{"compound": "GeTeO5", "space_group": "P21/c", "system": "carriers: electrons", "method": "HSE06 with spin-orbit coupling where it matters, over all directions", "CBM effective mass [m0]": 0.31}
{"compound": "LiGaAl2O2N2", "space_group": "P-4m2", "method": "r²SCAN", "CBM effective mass [m0]": 0.36}
{"compound": "Cd3B4O9", "space_group": "Cmm2", "method": "r²SCAN", "CBM effective mass [m0]": 0.44}
{"compound": "BaSiO3", "space_group": "P212121", "method": "HSE06 with spin-orbit coupling where it matters, over all directions", "CBM effective mass [m0]": 0.44}
{"compound": "antifluorite Li2Te", "space_group": "Fm-3m", "method": "r2SCAN, over all directions", "CBM effective mass [m0]": 0.36}
{"compound": "InBrCl2", "space_group": "Fddd", "method": "r2SCAN+rVV10", "CBM effective mass [m0]": 0.48}
{"compound": "SbO(AsO4)", "space_group": "P212121", "method": "r2SCAN, without spin-orbit coupling, over all directions", "CBM effective mass [m0]": 0.43}
{"compound": "Mg4ZnO5", "space_group": "I4/m", "method": "HSE06 with spin-orbit coupling where it matters, over all directions", "CBM effective mass [m0]": 0.36}
{"compound": "Be2Si3CN4", "space_group": "F222", "method": "r²SCAN", "CBM effective mass [m0]": 0.36}
{"compound": "RbAl7O2N6", "space_group": "I-4m2", "system": "carriers: electrons", "method": "HSE06 with spin-orbit coupling where it matters, over all directions", "CBM effective mass [m0]": 0.52}
{"compound": "Ga2Al5IrO12", "space_group": "P-1", "system": "carriers: electrons", "method": "HSE06 with spin-orbit coupling where it matters, over all directions", "CBM effective mass [m0]": 0.38}
{"compound": "MgSnO3", "space_group": "Ibca", "method": "HSE06 with spin-orbit coupling where it matters, over all directions", "CBM effective mass [m0]": 0.31}
{"compound": "TlAl3(BO3)4", "space_group": "R32", "method": "r2SCAN+rVV10", "CBM effective mass [m0]": 0.55}
{"compound": "SiC", "space_group": "Cmc21", "measured": "SiC (α, P63mc): electron mass = 0.6 m_e (averaged effective mass)", "method": "r2SCAN, without spin-orbit coupling, over all directions", "CBM effective mass [m0]": 0.42}
{"compound": "α-As4S4", "method": "r2SCAN, over all directions", "CBM effective mass [m0]": 0.97}
{"compound": "ilmenite-type ZnGeO3", "space_group": "R-3", "method": "r2SCAN+rVV10, without spin-orbit coupling, over all directions", "CBM effective mass [m0]": 0.26}